BaCa8As5P (space group P1)
functional: DFT-PBEsol
average distance between P and its 7 nearest neighbours: 3.025 angstrom